DFT results

a-HfO2 with a surface OH coverage of 6.7 per nm², tetrakis(dimethylamido)hafnium adsorbed on a full inhibitor layer of isopropanol (bound by iPrOH + OH* → C3H7O* + H2O; 5.0 per nm²), 1.19 nm² cell; HSE06-D3(BJ)//r²SCAN+rVV10 (remark: not checked against measurements; one patch of a glass that a learned potential made); molecular adsorption energy (negative if bound) -0.77 eV
H-passivated Si(110) with a single H bonded to every outermost Si atom, Mo(CO)6 adsorbed, 1.25 nm² cell; ωB97M-V//r²SCAN+rVV10 (remark: not checked against measurements); molecular adsorption energy (negative if bound) -0.39 eV
β-Si3N4(0001) with 6.0 OH and 6.0 NH per nm², carrying the product of O-H* + Ru(dmpd)2 → O-Ru(dmpd)* + Hdmpd, H2 adsorbed, 1.50 nm² cell; HSE06-D3(BJ)//r²SCAN+rVV10 (remark: not checked against measurements; the precursor's own reaction is doubtful; the slab has a lower form); molecular adsorption energy (negative if bound) -0.28 eV
bare (111) face of copper, bis(ethylcyclopentadienyl)ruthenium adsorbed on a full inhibitor layer of butanoic acid (bound by nPrCOOH → C4H7O2* + ½ H2; 6.1 per nm²), less one molecule per cell,, 1.48 nm² cell; optB88-vdW//r²SCAN+rVV10 (remark: not checked against measurements; the inhibitors move aside, over an unknown barrier); molecular adsorption energy (negative if bound) -0.75 eV
methyl-functionalized amorphous SiO2 (model of SiOCH) with 2.8 Si-CH3/nm² and 1.4 OH/nm², bis(acetylacetonato)dicarbonylruthenium adsorbed on a full inhibitor layer of acetic acid (bound by AcOH + OH* → C2H3O2* + H2O; 0.7 per nm²), 1.45 nm² cell; ωB97M-V//r²SCAN+rVV10 (remark: not checked against measurements; crowded by its periodic images; one patch of a glass that a learned potential made; the slab may have a lower form); molecular adsorption energy (negative if bound) -1.04 eV
bare (110) face of tungsten, H2 adsorbed on a full inhibitor layer of HCOOH (bound by HCOOH → CHO2* + ½ H2; 7.4 per nm²), 1.48 nm² cell; rev-vdW-DF2//r²SCAN+rVV10 (remark: r2SCAN+rVV10 missed its lab check on layers' densities and losses); molecular adsorption energy (negative if bound) -0.09 eV
model native oxide of W: a-WO3, 4.1 OH nm⁻², MoO2Cl2 adsorbed on a full inhibitor layer of trimethoxy(propyl)silane (bound by Si(nPr)(OMe)3 + H* → SiC5H13O2* + CH4O; 2.0 per nm²), less one molecule per cell,, 1.46 nm² cell; rev-vdW-DF2//r²SCAN+rVV10 (remark: not checked against measurements; one patch of a glass that a learned potential made); molecular adsorption energy (negative if bound) -0.73 eV
a-Al2O3 with a surface OH coverage of 7.2 per nm², tetrakis(dimethylamido)molybdenum adsorbed on a full inhibitor layer of acetic acid (bound by AcOH + OH* → C2H3O2* + H2O; 5.4 per nm²), 1.11 nm² cell; rev-vdW-DF2//r²SCAN+rVV10 (remark: not checked against measurements; one patch of a glass that a learned potential made; the reference layer relaxed to a lower form; the slab has a lower form); molecular adsorption energy (negative if bound) -0.53 eV
bare (111) face of platinum, tricarbonyl(trimethylenemethane)ruthenium adsorbed on a full inhibitor layer of butylphosphonic acid (bound by BuPO3H2 → PC4H10O3* + ½ H2; 4.8 per nm²), 1.67 nm² cell; optB88-vdW//r²SCAN+rVV10 (remark: not checked against measurements); molecular adsorption energy (negative if bound) -0.46 eV
clean (100)-oriented TiN surface, bis(ethylcyclopentadienyl)ruthenium adsorbed on a full inhibitor layer of acetone (bound by acetone → C3H5O* + ½ H2; 3.4 per nm²), less one molecule per cell,, 1.78 nm² cell; r²SCAN+rVV10 (remark: not checked against measurements); molecular adsorption energy (negative if bound) -1.18 eV
amorphous TiO2 with 4.1 OH per nm² after the reaction O-H* + Ru(EtCp)(NC4H4) → O-Ru(EtCp)* + pyrrole, H2 adsorbed, 1.46 nm² cell; HSE06-D3(BJ)//r²SCAN+rVV10 (remark: not checked against measurements; one patch of a glass that a learned potential made); molecular adsorption energy (negative if bound) -0.29 eV
bare (0001) face of ruthenium, RuO4 adsorbed on a full inhibitor layer of butyltrihydroxysilane (bound by Si(nBu)(OH)3 → SiC4H11O3* + ½ H2; 5.1 per nm²), less one molecule per cell,, 1.57 nm² cell; r²SCAN+rVV10 (remark: not checked against measurements; the adsorbed precursor is ionized, so this holds only at about one per cell; the reference layer relaxed to a lower form); molecular adsorption energy (negative if bound) -1.28 eV